Compound	System	Functional	Remark	Energy relative to the separated atoms at R = 0.8 Å [eV]	Energy relative to the separated atoms at R = 0.9 Å [eV]	Energy relative to the separated atoms at R = 1 Å [eV]	Energy relative to the separated atoms at R = 1.1 Å [eV]	Energy relative to the separated atoms at R = 1.2 Å [eV]	Energy relative to the separated atoms at R = 1.3 Å [eV]
pair of neutral B and Cr atoms in vacuum	lowest-energy electronic solution found, vs. two non-interacting atoms	scalar-relativistic MP2	not checked against measurements	52.64	29.55	16.73	9.548	5.507	3.518